Simulation summary

According to DFT (r2SCAN), ordered Sr1.5Ca1.5Mn2O7 [Cm] has a ΔE_f of -2.70 eV per atom.
At the DFT (r2SCAN) level, La8Ni2Sb5 [P1] shows a ΔE_f of -1.06 eV per atom.
At the DFT (r2SCAN) level, MoRuAs2 [P21/m] shows a ΔE_f of -0.24 eV per atom.
At the DFT (r2SCAN) level, BaS2 [C2/c] shows a ΔE_f of -1.67 eV per atom.
At the DFT (r2SCAN) level, Hf3Cu4Ge2 [P-62m] shows a ΔE_f of -0.47 eV per atom.
According to DFT (r2SCAN), NiOs2Ir2 [I4/mmm] has a ΔE_f of 0.10 eV per atom.
At the r²SCAN+rVV10 level, Mg2Al2Te2S3 [Imm2] shows a ΔE_f of -1.11 eV per atom.
At the DFT (r2SCAN) level, Ni3InH [P63/mmc] shows a ΔE_f of -0.11 eV per atom.
According to r²SCANh, Lu3Hf4Nb3O20 [P-1] has a ΔE_f of -3.58 eV per atom.
According to DFT (r2SCAN), Mo3Pt [P63/mmc] has a ΔE_f of -0.05 eV per atom.
According to r²SCAN+U, double perovskite La2NiMnO6 [P21/c] has a ΔE_f of -2.79 eV per atom.
According to DFT-PBE, HgCd2I6 [F222] has a ΔE_f of -0.51 eV per atom.
At the DFT-PBE level, defect pyrochlore CsFe2F6 [Fd-3m] shows a ΔE_f of -2.34 eV per atom.
At the r²SCAN+rVV10 level, Mn2Fe6O11 [C2/m] shows a ΔE_f of -1.74 eV per atom.
According to DFT-PBE, LiAl2B6 [R-3m] has a ΔE_f of -0.14 eV per atom.
According to r²SCAN+rVV10, CuCrP2Se6 [C2] has a ΔE_f of -0.34 eV per atom.